DFT results

We ran DFT (PBEsol) on Be3GeLi6Si2 (Imm2) and found that its formation energy from the elements is -0.2 eV atom⁻¹.

When C-site B in CHf3Sb (Cmcm) (substitution level 1/6) is calculated with hybrid DFT (HSE06), the DOS within ~0.4 eV of EF is 0.338 states/eV per atom.

We ran DFT (PBEsol) on In substituting for Bi (site 1 of 2) in Ca8Bi5S (I-4) (1 in 10) and found that its DOS within ~0.4 eV of EF is 0.298 states/eV per atom.

We ran DFT (LDA) on a neutral vacant Se site (next to 2 Sb and 1 Sc) in a sheet of SbScSe2Te (30-atom simulation cell) (remark: doubtful) and found that its E_vac − E_VBM is 4.7 eV.

When Sb substituting for Mg in Mg2AgInS4 (I-42m) (1 in 10) is calculated with DFT (r2SCAN) (remark: doubtful: the moment doesn't fit the electron count, so bands are partly filled on this k-mesh), the net magnetic moment of the simulation cell (spin only) is 0.750 μB and the highest spin moment of any atom is 0.225 μB.

We ran vdW-DF3-opt2 on the (11-20) facet of BaLiP (P6_3/mmc) (thickness t = 11.2 Å) and found that its E_vac − E_CBM is 2.7 eV.

When Mg4NbRh5 (P4/mmm) is calculated with OFR2 (remark: doubtful: it includes the strain energy of another functional's geometry), the formation energy from the elements is -0.5 eV atom⁻¹.

When S substituting for Se (site 8 of 8) in In5Ga3Se8 (Pm) (12.5% S) is calculated with M06-SX, the calculated width of the largest electronic gap close to EF is 1.533 eV and the calculated electronic gap between occupied and empty levels is 1.533 eV.

When the (101) facet of Co4Fe5Ni (P4/m) (thickness t = 10.3 Å) is calculated with DFT (r2SCAN), the average nearest-neighbour interatomic distance is 2.384 Å, the height difference between the highest and lowest nuclei in the film is 9.609 Å and the shortest interatomic distance is 2.280 Å.

We ran MACE-MPA-0 (machine-learned potential) on Ca2NiCu (R3m) (remark: without LO-TO splitting) and found that its highest phonon wavenumber at q = 0 (without LO–TO splitting) is 221 1/cm.

When a neutral Sc-on-Au antisite (next to 5 Au, 3 Sc and 2 Zr) in Au6ScZr2 (C2/m) (27-atom supercell, elemental reference states) is calculated with DFT (r2SCAN), the E_form is 1.0 eV.

We ran MVS on a neutral Ta-on-In antisite in indium tantalate (I4_1md) (24-atom simulation cell) (remark: doubtful: the moment doesn't fit the electron count, so bands are partly filled on this k-mesh) and found that its optical reflectivity at a wavelength of 589 nm is 7.788 %, its index of refraction n for 589 nm light is 1.765, its imaginary part of the refractive index at 589 nm is 0.106, its index of refraction n for 193 nm light is 2.223 and its imaginary part of the refractive index at 193 nm is 1.306.

We ran PET-OMat-S (machine-learned potential) on the (100) facet of MnSb2Sr (P4/nmm) (thickness t = 4.4 Å) (remark: not the ground state) and found that its specific surface energy is 0.5 J m⁻².

When Cu7Pd2Sn3 (Imm2) is calculated with DFT (r2SCAN), the DOS within ~0.4 eV of EF is 0.297 states/eV per atom.

We ran r2SCAN-L on a neutral Bi interstitial in As2BiSeY4 (P2/m) (32-atom supercell, elemental reference states) (remark: doubtful: it includes the strain energy of another functional's geometry) and found that its E_form is 3.6 eV.

When Se-site I (site 1 of 3) in ordered Mg0.4Cd0.6Se (I-4m2) (substitution level 1/25) is calculated with hybrid DFT (HSE06) (remark: doubtful: it includes the strain energy of another functional's geometry), the substitutional energy is 1.5 eV.